Computed values

crystal	space group	case	method	remark	result
bixbyite Y₂O₃	-	N atom occupying an O lattice site adjacent to a N atom occupying an O lattice site, energetically preferred configuration in each charge state	HSE06 hybrid DFT	the supercell may bias an open shell's anisotropy; not checked against measurements	min. slope of formation energy vs. (001) biaxial tensile strain across orientational variants of the defect, q = +3, E_F = VBM -170 meV/%; (dE_f/dε_∥)_max over orientations, (001) biaxial strain, tension positive, q = +3, E_F = E_VBM -47 meV/%; strain derivative of the defect formation energy for uniaxial stress along [110] (tensile strain positive), charge state +3, E_F at the VBM, minimum over defect orientations -75 meV/%; formation energy change per unit tensile strain under [110] uniaxial stress, highest value over orientations, q = +3, E_F at the valence band maximum 15 meV/%
B1 MgO	-	N atom occupying an O lattice site adjacent to a N atom occupying an O lattice site, energetically preferred configuration in each charge state	DD-r2SCAN	the supercell may bias an open shell's anisotropy; not checked against measurements	min. slope of formation energy vs. (001) biaxial tensile strain across orientational variants of the defect, q = +3, E_F = VBM -370 meV/%; (dE_f/dε_∥)_max over orientations, (001) biaxial strain, tension positive, q = +3, E_F = E_VBM -322 meV/%; strain derivative of the defect formation energy for uniaxial stress along [110] (tensile strain positive), charge state +3, E_F at the VBM, minimum over defect orientations -213 meV/%; formation energy change per unit tensile strain under [110] uniaxial stress, highest value over orientations, q = +3, E_F at the valence band maximum -134 meV/%
HfO₂	Pca2₁	La atom occupying a Hf lattice site adjacent to a N atom occupying an O lattice site, energetically preferred configuration in each charge state	HSE06 hybrid DFT	the supercell may bias an open shell's anisotropy; not checked against measurements	change in formation energy per unit tensile biaxial strain in the (001) plane for charge state +1 with the Fermi level at the valence band maximum -252 meV/%; dE_f/dε (uniaxial stress ∥ [100], tensile ε > 0, q = +1, E_F = E_VBM) -118 meV/%
m-ZrO₂	-	Nb atom occupying a Zr lattice site adjacent to an O self-interstitial, energetically preferred configuration in each charge state	DD-r2SCAN	the supercell may bias an open shell's anisotropy; not checked against measurements	change in formation energy per unit tensile biaxial strain in the (001) plane for charge state -2 with the Fermi level at the valence band maximum 58 meV/%; dE_f/dε (uniaxial stress ∥ [100], tensile ε > 0, q = -2, E_F = E_VBM) 1 meV/%